DFT results

Task: estimate the HSE result for ordered Ga0.75Al0.25As (P3m1).
Answer: theoretical direct band gap 1.414 eV
In the lab, Ga0.75Al0.25As (alloy, F-43m) shows a band gap of 1.81 eV (film, 300 K, direct, reflectivity).

Q: What does DFT-LDA give for MgLaPt2Al2 (P-3m1)?
A: The density of electronic states g(E) within roughly 0.2 eV on either side of the Fermi level is 0.613 states/eV per atom.

Task: estimate the PET-OMat-S (machine-learned potential) result for NiV (Pm-3m).
Answer: heat of formation 0.01 eV per atom

Task: estimate the GGA-PBEsol result for K6F4BrCl (C2/m).
Answer: electron band mass 0.49 m_0

Q: What does PET-MAD-S 1.6 (machine-learned potential) give for ordered Zr0.5Ti0.5VSi (P4mm)?
A: The minimum optical phonon frequency ω_min at the Γ point (imaginary modes negative) is 151.1 1/cm.

Task: estimate the GGA-PBEsol result for CaRu2GeAs (I4mm).
Answer: bulk modulus 120 GPa

Task: estimate the HSE06+BSE result for KHS (P2_1/m).
Answer: lowest direct exciton binding energy 0.727 eV, excitation energy of the lowest-lying bright excitonic state 3.688 eV and real part of the complex refractive index at 589 nm with excitonic effects 1.919

Q: What does r²SCAN give for Ti2Al (P-62m)?
A: The minimum optical phonon frequency ω_min at the Γ point (imaginary modes negative) is 187.5 1/cm.

Task: estimate the DFT-LDA result for RuNi2Al3 (P-3m1).
Answer: heat of formation -0.67 eV per atom

Q: What does PET-OMAD-S (machine-learned potential) give for ordered LiMg0.5Hg0.5Bi (P-4m2)?
A: The elastic stiffness c44 is 20.97 GPa, the Poisson's ratio (Hill) is 0.288, the vL (polycrystal) is 2.907 km s⁻¹, the transverse wave speed cT in a polycrystalline solid is 1.586 km s⁻¹ and the elastic Debye temperature θD is 177.4 K.

Q: What does PET-OMAD-S (machine-learned potential) give for NbRu2In (I4/mmm)?
A: The V/N is 15.6 A^3/atom.

Q: What does CHGNet 0.3.0 (machine-learned potential) give for CoGe2 (Cmce) (+1.8% shear strain between [001] and [100])?
A: The minimum optical phonon frequency ω_min at the Γ point (imaginary modes negative) is 38.20 1/cm.

Q: What does HSE give for MgScZr2 (Pmm2)?
A: The theoretical band gap is 0.00 eV.

Task: estimate the PET-OMat-S (machine-learned potential) result for ordered Cd0.5Zn0.5Se0.25Te0.75 (P3m1) (remark: without LO-TO splitting).
Answer: top zone-centre optical mode 203 1/cm

Task: estimate the DFT-LDA result for Ca4AsSbO (I4mm).
Answer: orientationally averaged effective hole mass (harmonic average) 0.286 m_0, G_VRH 39.64 GPa, VRH Young's modulus 97.16 GPa, elastic stiffness c11 128.9 GPa and elastic stiffness c12 30.83 GPa

Task: estimate the GGA-PBEsol result for Ca4CuZn (P4/mmm).
Answer: elastic stiffness c33 44.32 GPa, elastic stiffness c44 15.87 GPa, directionally averaged bare plasma frequency 4.169 eV, intraband plasma energy for polarisation parallel to the basal plane 4.127 eV, Drude plasma energy ħω_p along the c axis 4.251 eV and ρ0λ averaged over transport directions 14.67 10⁻¹⁶ Ω m²

Task: estimate the HSE06+D3(BJ) result for TiSn3S4Se4 (P3m1).
Answer: theoretical direct band gap 0.964 eV

Q: What does PET-OMat-S (machine-learned potential) give for TiNH (F-43m) (+4.5% shear strain between [001] and [110])?
A: The minimum optical phonon frequency ω_min at the Γ point (imaginary modes negative) is 291.2 1/cm.

Q: What does RS-DDH+SOC give for CsK2Tl3I6 (Cm)?
A: The theoretical band gap is 4.09 eV.

Q: What does WC give for ordered Lu2S2Te0.5Se0.5 (C2/m)?
A: The electron band mass is 0.35 m_0.

Task: estimate the GGA-PBEsol result for ZrTi2Ni3Si3 (P3m1) (-1.5% equibiaxial strain in (0001)) (remark: doubtful).
Answer: mean electronic dielectric constant ε∞ 21.09 and n∞ (orientational average) 4.593

Task: estimate the DFT-LDA result for IrAl2 (Immm).
Answer: V/N 13.7 A^3/atom

Task: estimate the r²SCAN result for BaAlGaTe4 (P-42m).
Answer: V/N 35.9 A^3/atom

Task: estimate the N12-SX result for ordered In0.4Ga0.6P0.6As0.4 (R3m).
Answer: theoretical band gap 1.11 eV